DFT results

AgAuO$_4$Sc$_2$ (space group P-6m2, hexagonal) by MACE-MPA-0 (machine-learned potential) → elastic stiffness coefficient c$_{44}$ 14.06 GPa
ordered Hf$_{0.25}$Ti$_{0.75}$Si (space group Pm, monoclinic) by r2SCAN+rVV10 (remark: doubtful: it includes the strain energy of another functional's geometry) → formation energy per atom -0.8 eV/atom